Calculated properties

compound	system	functional	remark	electron affinity [eV]
PtZrSSe3	2D slab, biaxially strained in plane by -1.5%	PBEsol	doubtful	4.8
platinum disulfide	2D slab, in the PtSe2 lattice	PBEsol	-	4.8
CdH2O2	2D slab	HSE06	-	1.7
platinum dioxide	2D slab	PBE	-	5.3
molybdenum disulfide	2D slab	PBEsol	-	4.1
MnBi2Se2Te2	sheet	PBE	-	4.6
lead iodide	2D slab	PBE	-	3.7
TiPtS2Se2	2D slab	PBEsol	-	5.1